| crystal | case | theory | remark | result |
|---|---|---|---|---|
| bare Ru(0001) | Si(NCO)4 adsorbed on a full inhibitor layer of (dimethylamino)trimethylsilane (bound by SiMe3(NMe2) → SiC5H14N* + ½ H2; 1.9 per nm²), 1.57 nm² cell | rev-vdW-DF2//r²SCAN+rVV10 | not checked against measurements | adsorption energy for molecular (undissociated) adsorption, negative if favourable -0.45 eV |
| clean TiN(100) surface | reaction [C11H19O2]* + Ru(EtCp)2 → EtCp* + [C11H19O2]Ru(EtCp)* (Ru(EtCp)2 = bis(ethylcyclopentadienyl)ruthenium) at a full inhibitor layer of 2,2,6,6-tetramethyl-3,5-heptanedione (enol) (bound by Hthd → C11H19O2* + ½ H2; 1.7 per nm²), less one molecule per cell,, 1.78 nm² slab cell, gas phase at 10 Pa | transition-state theory on optB88-vdW//r²SCAN+rVV10 | not checked against measurements; from a constrained structure, not a true saddle; its electronic state is in doubt; the final products' energy is unknown; with estimated vibrations | log10(net TOF / s⁻¹) at 150 °C, without competing reactions -51.7; log10(net TOF / s⁻¹) at 250 °C, without competing reactions -39.7; log10(net TOF / s⁻¹) at 350 °C, without competing reactions -33.3 |
| W(110) with a (2×1) array of threefold-coordinated O adatoms at a coverage of 0.5 ML | reaction Ru(tmm)(CO)3 → Ru(tmm)(CO)2* + CO* (Ru(tmm)(CO)3 = tricarbonyl(trimethylenemethane)ruthenium) at a full inhibitor layer of (dimethylamino)trimethylsilane (bound by SiMe3(NMe2) → SiC3H9* + C2H6N*; 1.2 per nm²), less one molecule per cell,, 1.70 nm² slab cell, gas phase at 10 Pa | transition-state theory on optB88-vdW//r²SCAN+rVV10 | not checked against measurements; from a constrained structure, not a true saddle; other bonds change too; the top may be a constrained point on the way into the layer; with estimated vibrations | log10 of the forward rate constant from the adsorbed state (s⁻¹) at 250 °C 5.6; log10(k$_{rev}$/s⁻¹) at 250 °C 11.3; log10 of the forward rate per site in s⁻¹ at 250 °C, ignoring the reverse reaction -0.5 |
| α-cristobalite SiO$_2$(101) surface with a single-silanol density of 4.9 nm⁻² | (1-ethyl-1,4-cyclohexadiene)(ethylbenzene)ruthenium adsorbed, supercell area of 1.63 nm² | r²SCAN+rVV10 | - | shortest adsorbate–surface Ru–H distance (Ru of the adsorbate, H of the surface) 2.68 Å; Bader charge of the adsorbate 0.09 e |
| a-HfO$_2$ with an OH site density of 6.7 sites/nm² | reaction [C6H6N]* + HfCpCl3 → Cl* + [C6H6N]Hf(C5H5)Cl2 (HfCpCl3 = trichloro(cyclopentadienyl)hafnium) at a full inhibitor layer of aniline (bound by aniline + OH* → C6H6N* + H2O; 4.2 per nm²), less one molecule per cell,, supercell area of 1.19 nm² | ωB97M-V//r²SCAN+rVV10 | not checked against measurements; one patch of a glass that a learned potential made | reaction energy between isolated reactants and isolated products 0.24 eV |